Calculated properties

At the r2SCAN+U level, Tl₂NiO₄ in Ima2 shows a per-atom electron population of the occupied Tl(6s) states of 0.8, a DOS-weighted average of E − E_VBM over occupied Tl 6s states of -5.37 eV, a per-atom electron population of the occupied Tl(6p) states of 0.7, a DOS-weighted average of E − E_VBM over occupied Tl 6p states of -3.30 eV, a per-atom electron population of the occupied Ni(3d) states of 8.1 and a DOS-weighted average of E − E_VBM over occupied Ni 3d states of -3.31 eV.